DFT results

At the r2SCAN+SOC level, the (10-10) facet of Mg3La3PdAu2 (space group P-62m, No. 189) (6.7 Å slab) shows an E_vac − EF of 2.8 eV.
According to HSEsol, YAuBi2 (space group C2/m, No. 12) has a mean density of states in a window of roughly ±0.4 eV centred on EF of 0.336 states/eV per atom.
At the PET-OMat-S (machine-learned potential) level, the (110) facet of PtNi4Cu4 (space group I4/mmm, No. 139) (10.7 Å slab) shows a surface energy γ of 1.9 J m⁻².
According to mBEEF, La5Pd2Au (space group I4/mcm, No. 140) has a mean density of states in a window of roughly ±0.4 eV centred on EF of 1.070 states/eV per atom.
At the r2SCAN+SOC level, the (10-10) facet of Y2ZrN3 (space group P-3m1, No. 164) (11.6 Å slab) (remark: doubtful: it includes the strain energy of another functional's geometry) shows a surface energy γ of 2.3 J m⁻².
At the r2SCAN level, Ti7BiGa4N4 (space group P-6m2, No. 187) (intermediate pair) shows a mean density of states in a window of roughly ±0.4 eV centred on EF of 0.486 states/eV per atom and a pair interaction energy (negative = attractive) of -0.386 eV.
At the optB88-vdW level, ordered Hf0.5Zr0.5TaTe4 (space group P-3m1, No. 164) shows a mean density of states in a window of roughly ±0.4 eV centred on EF of 0.463 states/eV per atom.
According to PBEsol+D3, a neutral vacancy on the Pb sublattice in a sheet of PbZnTe2 (supercell size: 36 atoms, reference: pure elements) (remark: doubtful: it includes the strain energy of another functional's geometry) has a formation enthalpy of 2.6 eV.
According to r2SCAN, the (11-20) facet of CoCu3Al6 (space group P3m1, No. 156) (8.1 Å slab) has an average nearest-neighbor distance ⟨dNN⟩ of 2.410 angstrom, a height difference between the highest and lowest nuclei in the film of 6.395 angstrom and a closest atom–atom distance of 2.320 angstrom.
According to r2SCAN, an Y atom occupying a Hf lattice site (site 2 of 2) in Hf4GaGeC2 (space group P-6m2, No. 187) (sublattice concentration 1/16) has a mean density of states in a window of roughly ±0.4 eV centred on EF of 0.296 states/eV per atom.
According to OFR2, neutral Sb on the Al site in InAlBSb3 (space group Imm2, No. 44) (30 atoms per supercell) has a mean density of states in a window of roughly ±0.4 eV centred on EF of 0.234 states/eV per atom.
At the LDA level, Cr4NiGaS8 (space group I-4m2, No. 119) shows a mean density of states in a window of roughly ±0.4 eV centred on EF of 0.429 states/eV per atom, a spin polarization near the Fermi level of 60.87 % and a maximum site-projected spin moment of 2.957 Bohr magnetons.
According to PBEsol, Sc substituting for Nb (site 3 of 3) in Nb5Si3 (space group I4/mcm) (5% Sc) has a mean density of states in a window of roughly ±0.4 eV centred on EF of 0.391 states/eV per atom.
At the HSE06 level, the (110) surface of Sc3AuGa2 (space group P4/mmm) (7.2 Å film) shows a theoretical VBM–CBM gap of 0.0 eV.
According to r2SCAN, the (11-20) surface of Mo3MnGa2C2 (space group P3m1) (7.5 Å film) has a mean density of states in a window of roughly ±0.2 eV centred on EF of 0.481 states/eV per atom, a spin polarization near the Fermi level of -0.75 % and a maximum site-projected spin moment of 3.342 Bohr magnetons.
At the PBEsol level, a Cu atom occupying a Ru lattice site (site 4 of 10) in MoRu5Co (space group P3m1, No. 156) (doped with 10% copper) (remark: doubtful) shows a total spin magnetic moment of the cell of 1.17 Bohr magnetons.